Formula; Space group; Case; Theory; Remark; Result; experimental value
Ba3 Hf1 O9 Pb2; #123; -; LAK; doubtful: it includes the strain energy of another functional's geometry; ΔH_f -2.6 eV/atom; -
Ge3Si5; Amm2; -2% biaxial strain in the (100) plane; GFN1-xTB (tight binding); -; lowest zone-center optical phonon frequency (negative if imaginary) 59.11 1/cm; -
Ga4 S1 Se2 Te1; #156; under biaxial strain of -2.4% in the (0001) plane; HSE06@PBE; -; calculated E_g (direct) 1.238 eV; -
tetragonal BaTiO3; P4mm; -; r2SCAN; -; calculated E_g (direct) 2.654 eV; smallest direct gap 3.05 eV (298 K, optical absorption)
Si1 Ti1; #65; -; PET-MAD-S 1.6 (machine-learned potential); -; "Voigt–Reuss–Hill shear modulus 56.86 GPa; Young's modulus E in the Hill approximation 149.3 GPa"; Si1 Ti1 (Pnma): Young's modulus 214.84 GPa
BiNbTe4; Imma; +0.5% biaxial strain in the (010) plane; r2SCAN; -; "distance from Te to its farthest first-shell neighbor 3.396 Å; relative change in the (010) interplanar spacing -0.595 %"; -
NbOTe; Pmn21; at 10 GPa; PBEsol; -; "distance from O to its farthest first-shell neighbor 2.027 Å; relative change in volume ΔV/V_0 -7.066 %"; -
LiSbF4; R-3m; -; PBE; -; lowest zone-center optical phonon frequency (negative if imaginary) -196.3 1/cm; -
LaSc2RuO6; R3; +2.25% shear strain between [0001] and [1-100]; HSE06+D3(BJ)-ATM; -; net magnetic moment μ 0.1 Bohr magnetons per atom; -
Pt1 Se2 Te2 Ti1; -; 2D sheet, uniaxial strain ε_xx = +2%, x ∥ shortest lattice vector; PET-OMAD-S (machine-learned potential); -; "strain-induced change in total energy 2.083 meV per atom; uniaxial stress (tension positive) 0.913 N/m"; -
CuPt-type In₀.₅Ga₀.₅As; -; under biaxial strain of +1.2% in the (0001) plane; PBEsol; -; relative change in the (0001) interplanar spacing -0.699 %; -
Hf2 Rh3 Zn3; #99; under biaxial strain of +1.5% in the (001) plane; PET-OMAD-S (machine-learned potential); -; "strain-induced change in total energy 4.312 meV per atom; average of the two in-plane principal stresses (tension taken as positive) 3.018 GPa"; -